Calculated properties

r2SCAN predicts that CeReB4 in No. 55 has a ΔHf of -0.61 eV per atom.
r2SCAN gives AgSb2O6 in C2/m a ΔHf of -1.17 eV per atom.
r2SCAN predicts that Ca2AgZn5 in No. 63 has a ΔHf of -0.26 eV per atom.
r2SCAN+rVV10 gives HgCdSe2 in P-4m2 a ΔHf of -0.47 eV per atom.
r2SCAN predicts that AmSb5O12 in R-3m has a ΔHf of -1.77 eV per atom.
r2SCAN gives SrPdZnSb2 in No. 129 a ΔHf of -0.69 eV per atom.
r2SCAN predicts that K3PtH5 in No. 127 has a ΔHf of -0.44 eV per atom.
r2SCAN predicts that K2Zn2TeO6 in No. 12 has a ΔHf of -1.58 eV per atom.
r2SCAN+rVV10 predicts that KLi2ReBr8 in No. 2 has a ΔHf of -1.05 eV per atom.
r2SCAN gives Nb4FeGe in No. 124 a ΔHf of -0.17 eV per atom.
r2SCAN gives Zr4Os2C in No. 227 a ΔHf of -0.58 eV per atom.
r2SCAN predicts that ZrPtZn3 in No. 11 has a ΔHf of -0.50 eV per atom.
r2SCAN+rVV10 predicts that C15H20O4S in No. 2 has a ΔHf of -0.24 eV per atom.
r2SCAN gives Hf2Rh5As in No. 55 a ΔHf of -0.91 eV per atom.
r2SCAN+U+rVV10 gives TlMoCl6 in No. 166 a ΔHf of -0.98 eV per atom.
r2SCAN predicts that Y6SnP2S3 in No. 12 has a ΔHf of -1.91 eV per atom.
r2SCAN+rVV10 predicts that KNa2In3I6 in No. 12 has a ΔHf of -0.98 eV per atom.
r2SCAN+rVV10 predicts that K4U3S10 in No. 107 has a ΔHf of -1.52 eV per atom.
r2SCAN predicts that LiTlTcF6 in No. 163 has a ΔHf of -2.56 eV per atom.
r2SCAN+rVV10 gives NbS2 in No. 194 a ΔHf of -1.21 eV per atom. In the lab, NbS2 (phase not stated) shows a formation enthalpy of -356 kJ/mol (298.15 K).
r2SCAN predicts that Ta2NbRu3 in No. 123 has a ΔHf of -0.34 eV per atom.
r2SCAN gives Ba3Ag2Ga9 in No. 71 a ΔHf of -0.37 eV per atom.
r2SCAN predicts that Ag8InAl2 in P-1 has a ΔHf of -0.01 eV per atom.
r2SCAN gives MgZn14Ga in Amm2 a ΔHf of 0.02 eV per atom.
r2SCAN gives ordered CaNi2Sn0.5Si0.5 in No. 164 a ΔHf of -0.38 eV per atom.
r2SCAN gives TlAgSnS3 in No. 62 a ΔHf of -0.42 eV per atom.
r2SCAN predicts that LaTi2Sn in No. 63 has a ΔHf of -0.43 eV per atom.
r2SCAN gives Sr2IrZn2 in No. 12 a ΔHf of -0.33 eV per atom.
r2SCAN gives Ni4PtCu15 in P4/mmm a ΔHf of 0.00 eV per atom.
r2SCAN+U predicts that SrCoPoO5 in No. 15 has a ΔHf of -1.62 eV per atom.
r2SCAN predicts that RbSc5S8 in C2/m has a ΔHf of -2.16 eV per atom.
r2SCAN+rVV10 gives RbAuS3 in No. 15 a ΔHf of -0.53 eV per atom.